| formula | symmetry | case | functional | result |
|---|---|---|---|---|
| ordered Mg0.25Zn0.75Se | P-43m, #215 | K(Mg), an ordered alloy | r2SCAN | distance from the K atom to its nearest neighbour, Se (charge +1) 2.95 Å; displacement of the K atom from the lattice site (charge +1) 1.28 Å; distance from the K atom to its nearest neighbour, Se (charge 0) 2.83 Å; displacement of the K atom from the lattice site (charge 0) 0.48 Å; distance from the K atom to its nearest neighbour, Se (charge -1) 2.90 Å; displacement of the K atom from the lattice site (charge -1) 0.08 Å |
| wurtzite cadmium selenide | P63mc, #186 | K(i) | DD-RSH-CAM | distance from the K atom to its nearest neighbour, Se (charge +1) 2.95 Å |